Calculated properties

Crystal	System	Theory	Remark	¹⁷O C_Q [MHz]	Asymmetry parameter η of the electric field gradient tensor
a-InGaZnO<sub>4</sub> model prepared by cooling at 270 K/ps	O atom (bonded to 1 In, 1 Ga and 1 Zn; 2.57 Å from the defect) at an O vacancy holding one H (charge -1; as H on metal; the missing O was bonded to 2 In, 1 Ga and 1 Zn; nearest metals Ga at 1.8 Å, Zn at 1.9 Å, In at 2.3 Å, In at 3.5 Å and In at 3.6 Å)	DFT (r2SCAN)	such values missed their lab check; a learned potential made the glass; metals trap two of the electrons, and in HSE06 such forms are almost never as stable as charge +1; includes a lasting rearrangement of the glass	5.05	0.45